Crystal & Symmetry & System & Method & Remark & Quadrupole coupling eQVzz/h of ¹¹⁵In [MHz] & Net spin on the atom (in its Voronoi cell) [electrons] \\
\hline
bixbyite In2O3 & Ia-3 & vacancy of In, charge +2, spin 3/2, on the In site with 6 O at a mean 2.19 Å, about C2 symmetry, nucleus: In with 6 O at 2.12 to 2.47 Å, 4.16 Å from the atom with the most spin, mean of 2 alike & PBEsol on HSE06 geometries & a lower, rearranged state exists; the state is in doubt; the ground state is unsure; not a gapped ground state in this method & 201 & 0.000 \\